{"compound": "amorphous HfO2 with 6.7 OH/nm²", "system": "reaction Hf(NMe2)4 → HfC8H24N4(H)* (in which the surface's O-H bond parts, with what it took from the surface in brackets; Hf(NMe2)4 = tetrakis(dimethylamido)hafnium) at a full inhibitor layer of benzoic acid (bound by PhCOOH + OH* → C7H5O2* + H2O; 5.0 per nm²), less one molecule per cell,, 1.19 nm² slab cell, gas phase at 10 Pa", "method": "transition-state theory on HSE06-D3(BJ)//r2SCAN+rVV10", "remark": "not checked against measurements; from a constrained structure, not a true saddle; one patch of a glass that a learned potential made; with estimated vibrations", "Arrhenius activation energy at 250 °C, relative to the adsorbed state [eV]": 1.64, "log k (base 10, k in s⁻¹) for the surface reaction from the adsorbed state at 250 °C": -5.9, "log10 of the reverse rate constant in s⁻¹ at 250 °C": 6.5, "log10 of forward reaction events per site per second at 250 °C, disregarding the reverse reaction": -14.2}